At the harmonic transition-state theory on r2SCAN+rVV10//rev-vdW-DF2 level, Al(CH₃)₂F(a) → Al(CH₃)F(a) + CH₃(a), NiAl(110), Al/Ni termination (remark: the same calculation in rev-vdW-DF2 missed its lab check on barriers) shows a log10(k_f/s⁻¹) at 200 °C of 10.1, a log10(k_f/s⁻¹) at 300 °C of 10.5, a log10(k_f/s⁻¹) at 400 °C of 10.8, a log10(k_rev/s⁻¹) at 300 °C, per site at unit coverages of 9.5 and a base-10 logarithm of the reactive sticking coefficient at 300 °C of 0.0.